Calculated properties

- (112̄0)-oriented CoNiCu surface (P3m1), thickness t = 4.9 Å: PET-OMat-S (machine-learned potential) surface energy σ 2.18 J/m2
- dhcp Co (P63/mmc), (0001) surface, 9.9 Å film: GGA-PBE (remark: doubtful: it includes the strain energy of another functional's geometry) surface energy σ 2.10 J/m2; vs lab value: Co (phase not stated): mean surface energy = 2.282 J/m² (high temperature, printed temperature unit doubtful)
- (112̄0)-oriented AlB2-type YB₂ surface, thickness t = 8.2 Å: PET-MAD-S 1.6 (machine-learned potential) surface energy σ 2.18 J/m2
- (110)-oriented cubic InN surface, thickness t = 8.8 Å: GGA-PBEsol surface energy σ 1.46 J/m2
- (100)-oriented Ti₂PtPdSi₂ surface (Pmn2₁), thickness t = 7.6 Å: optB86b-vdW (remark: doubtful: it includes the strain energy of another functional's geometry) surface energy σ 2.52 J/m2
- (110)-oriented β-HgS surface (F4̄3m), thickness t = 18.7 Å: Stillinger-Weber (force field) surface energy σ 0.66 J/m2
- InGaSb2 (P3m1), (11-20) surface, 4.5 Å film: GGA-PBE (remark: doubtful: it includes the strain energy of another functional's geometry) surface energy σ 0.31 J/m2
- (101̄0)-oriented ordered Sn₀.₅Ge₀.₅ surface (P6₃/mmc), thickness t = 7.1 Å: r²SCAN (remark: doubtful: it includes the strain energy of another functional's geometry) surface energy σ 0.49 J/m2
- (010)-oriented FeNiB surface (Ima2), thickness t = 5.0 Å: MACE-MPA-0 (machine-learned potential) surface energy σ 2.93 J/m2
- (112̄0)-oriented ordered Ga₀.₇₅Al₀.₂₅N surface (P3m1), thickness t = 6.4 Å: WC (remark: doubtful: it includes the strain energy of another functional's geometry) surface energy σ 2.01 J/m2
- B2 NiAl (Pm-3m), (110) surface, 10.1 Å film: MEAM (force field) surface energy σ 1.65 J/m2
- zinc-blende GaAs (F-43m), (110) surface, 8.0 Å film: r²SCAN (remark: doubtful: it includes the strain energy of another functional's geometry) surface energy σ 0.71 J/m2; vs lab value: surface energy = 0.86 J/m² (zinc-blende, (110) face)
- (110)-oriented NaCl-type SrTe surface, thickness t = 9.4 Å: GGA-PBEsol surface energy σ 0.62 J/m2
- (112̄0)-oriented CoPdNi surface (P3m1), thickness t = 6.5 Å: GGA-PBEsol surface energy σ 2.17 J/m2
- (010)-oriented ordered W₀.₅Mo₀.₅ surface (Cmmm), thickness t = 6.7 Å: PET-OMAD-S (machine-learned potential) surface energy σ 3.31 J/m2
- (001)-oriented TiPtSi surface (Pnma), thickness t = 14.8 Å: PW91 (remark: doubtful: it includes the strain energy of another functional's geometry) surface energy σ 2.35 J/m2
- MgCdZn2O4 (Cm), (010) surface, 6.7 Å film: PBE+D3(BJ) (remark: doubtful: it includes the strain energy of another functional's geometry) surface energy σ 1.17 J/m2
- (110)-oriented full-Heusler Co₂ZrGa surface (Fm3̄m), thickness t = 4.2 Å: GGA-PBEsol surface energy σ 1.82 J/m2
- (110)-oriented TiNi₂AuZn₂ surface (P4mm), thickness t = 8.4 Å: PET-OMat-S (machine-learned potential) surface energy σ 1.40 J/m2
- (0001)-oriented Pr₂O₃ surface (P3̄m1), thickness t = 5.9 Å: SevenNet-0 (machine-learned potential) surface energy σ 0.75 J/m2
- (111)-oriented Pd surface (Fm3̄m), thickness t = 13.4 Å: GGA-PBE surface energy σ 1.36 J/m2; vs lab value: Pd (fcc, Fm-3m): mean surface energy = 2.1 J/m²
- (010)-oriented Ta₂VC₃ surface (Immm), thickness t = 8.7 Å: GGA-PBEsol surface energy σ 1.65 J/m2
- (110)-oriented BeZnO₂ surface (I4̄2d), thickness t = 7.6 Å: GGA-PBEsol (remark: doubtful: it includes the strain energy of another functional's geometry) surface energy σ 1.55 J/m2
- (001)-oriented FeCoNi surface (P2/m), thickness t = 18.4 Å: GGA-PBE surface energy σ 2.04 J/m2